DFT results

chalcopyrite CuAlS2 was studied in r2SCAN shifted to the HSE06 gap, where its refractive index at 589 nm (across c) equals 2.48 and its refractive index at 589 nm (along c) equals 2.46. When it is measured, the refractive index is 2.4 (chalcopyrite).

Within r2SCAN+rVV10 shifted to the HSE06 gap, CaCd5Cl12 (C2/m) is found to have a refractive index at 589 nm (perpendicular to the ab plane) of 1.82, a refractive index at 589 nm (along b) of 1.86 and a refractive index at 589 nm (along a) of 1.86.

Within r2SCAN+rVV10 shifted to the HSE06 gap, poitevinite (CuSO4·H2O) is found to have a refractive index at 589 nm (at 41° from b) of 1.65, a refractive index at 589 nm (at 52° from c) of 1.71 and a refractive index at 589 nm (at 24° from a) of 1.74.

Zn3PI3 (Pm) was studied in r2SCAN+rVV10 shifted to the HSE06 gap, where its refractive index at 589 nm (along b) equals 2.46, its refractive index at 589 nm (at 42° from a) equals 2.47 and its refractive index at 589 nm (at 42° from c) equals 2.49.

C10H12CuN4O4 (P21/c) was studied in r2SCAN+rVV10 shifted to the HSE06 gap, where its refractive index at 589 nm (at 41° from a) equals 1.58, its refractive index at 589 nm (along b) equals 1.66 and its refractive index at 589 nm (at 33° from c) equals 1.75.

CaAgScSe3 (P2_1/m) was studied in r2SCAN shifted to the HSE06 gap, where its refractive index at 589 nm (at 11° from c) equals 3.07, its refractive index at 589 nm (along b) equals 3.11 and its refractive index at 589 nm (at 26° from a) equals 3.24.

Rb2(PF6)Cl (C2/m) was studied in r2SCAN shifted to the HSE06 gap, where its refractive index at 589 nm (perpendicular to the ab plane) equals 1.44, its refractive index at 589 nm (along b) equals 1.46 and its refractive index at 589 nm (along a) equals 1.46.

Within r2SCAN+U shifted to the HSE06 gap, Li4CoGeO6 (C2) is found to have a refractive index at 589 nm (along c) of 2.12, a refractive index at 589 nm (perpendicular to the bc plane) of 2.31 and a refractive index at 589 nm (along b) of 2.39.

Within r2SCAN shifted to the HSE06 gap, Ag3Hf2F14 (P-1) is found to have a refractive index at 589 nm (at 32° from c) of 1.58, a refractive index at 589 nm (at 53° from a) of 1.81 and a refractive index at 589 nm (at 44° from b) of 2.18.

KZnNpSe3 (Cmcm) was studied in r2SCAN+rVV10 shifted to the HSE06 gap, where its refractive index at 589 nm (along a) equals 2.96, its refractive index at 589 nm (along b) equals 2.37 and its refractive index at 589 nm (along c) equals 2.62.

Within r2SCAN shifted to the HSE06 gap + spin-orbit coupling, Bi5O7I (Ibca) is found to have a refractive index at 589 nm (along a) of 2.53, a refractive index at 589 nm (along b) of 2.55 and a refractive index at 589 nm (along c) of 2.48.

CsRbPbS2 (C2/m) was studied in r2SCAN+rVV10 shifted to the HSE06 gap, where its refractive index at 589 nm (at 6° from c) equals 2.11, its refractive index at 589 nm (nearly perpendicular to the bc plane) equals 2.25 and its refractive index at 589 nm (along b) equals 2.47.

Within r2SCAN+rVV10 shifted to the HSE06 gap, IrF3 (C2/m) is found to have a refractive index at 589 nm (perpendicular to the ab plane) of 1.68, a refractive index at 589 nm (along a) of 1.85 and a refractive index at 589 nm (along b) of 1.85.

Within r2SCAN shifted to the HSE06 gap, Li6Y(BO3)3 (P2_1/c) is found to have a refractive index at 589 nm (at 24° from c) of 1.59, a refractive index at 589 nm (along b) of 1.65 and a refractive index at 589 nm (at 39° from a) of 1.65.

KMgMoCl6 (P-31c) was studied in r2SCAN+U+rVV10 shifted to the HSE06 gap, where its refractive index at 589 nm (across c) equals 1.80 and its refractive index at 589 nm (along c) equals 1.77.

Within r2SCAN shifted to the HSE06 gap, GeO2 (Ima2) is found to have a refractive index at 589 nm (along a) of 1.51, a refractive index at 589 nm (along b) of 1.53 and a refractive index at 589 nm (along c) of 1.53. When GeO2 (quartz type, P3121) is measured, the refractive index is 1.724 (single crystal, at 589 nm, along c). When GeO2 (α-quartz type, P3121) is measured, the refractive index is 1.695 (in the basal plane).

Within r2SCAN+U shifted to the HSE06 gap, Mg11Mn2O13 (Immm) is found to have a refractive index at 589 nm (along a) of 1.77, a refractive index at 589 nm (along b) of 1.79 and a refractive index at 589 nm (along c) of 1.77.

Within r2SCAN+rVV10 shifted to the HSE06 gap, C21H14N4 (P-1) is found to have a refractive index at 589 nm (at 49° from a) of 1.63, a refractive index at 589 nm (at 23° from c) of 1.79 and a refractive index at 589 nm (at 40° from b) of 1.92.

Within r2SCAN+U shifted to the HSE06 gap, LiAc2WO6 (P2_1/c) is found to have a refractive index at 589 nm (along b) of 2.22, a refractive index at 589 nm (at 7° from a) of 2.30 and a refractive index at 589 nm (nearly perpendicular to the ab plane) of 2.49.

Within r2SCAN+U+rVV10 shifted to the HSE06 gap, V3TeCl7 (P3m1) is found to have a refractive index at 589 nm (across c) of 2.71 and a refractive index at 589 nm (along c) of 2.31.

Within r2SCAN+rVV10 shifted to the HSE06 gap, PbAtF (P4/nmm) is found to have a refractive index at 589 nm (across c) of 2.83 and a refractive index at 589 nm (along c) of 2.43.

Within r2SCAN shifted to the HSE06 gap, Ag2HfF7 (C2/c) is found to have a refractive index at 589 nm (at 5° from a) of 0.92, a refractive index at 589 nm (nearly perpendicular to the ab plane) of 1.70 and a refractive index at 589 nm (along b) of 1.76.

NaMgCo2F8 (Cmmm) was studied in r2SCAN+U shifted to the HSE06 gap, where its refractive index at 589 nm (along a) equals 1.59, its refractive index at 589 nm (along b) equals 1.52 and its refractive index at 589 nm (along c) equals 1.17.

SiTe (Cm) was studied in r2SCAN+rVV10 shifted to the HSE06 gap, where its refractive index at 589 nm (along c) equals 1.73, its refractive index at 589 nm (along b) equals 3.32 and its refractive index at 589 nm (perpendicular to the bc plane) equals 3.56.